Calculated properties

a free-standing (112) film of 8 cation layers cut from tetragonal (P42/nmc) HfO2 (indexed on a 3.6 × 3.6 × 5.2 Å cell, with 1 × (O added as a peroxide) on each face per 36 Å² cell) was studied in r²SCAN+rVV10 (remark: not checked against measurements), where its bulk-referenced out-of-plane strain between cation planes 7 and 8 (labeled from the higher-vacuum-level side) equals -15.8 %.
a free-standing (111) film of 10 cation layers cut from polar orthorhombic (Pca21) ZrO2 (polar axis c, bare) was studied in r²SCAN+rVV10 (remark: this method missed its lab check), where its Δd_7,8/d_bulk (cation layers counted from the positive-polarization face) equals 0.8 %, its Δd_8,9/d_bulk (cation layers counted from the positive-polarization face) equals 0.6 % and its Δd_9,10/d_bulk (cation layers counted from the positive-polarization face) equals 0.1 %.
a substrate-free Hf₀.₅Zr₀.₅O₂ film 8 cation layers thick, cut parallel to the (010) plane of the antipolar Pbca crystal (hkl relative to a 10.0 Å × 5.2 Å × 5.1 Å cell, alternating Hf and Zr cation planes, unpassivated) was studied in r²SCAN+rVV10 (remark: this method missed its lab check), where its bulk-referenced out-of-plane strain between cation planes 7 and 8 (labeled from the higher-vacuum-level side) equals -2.5 %.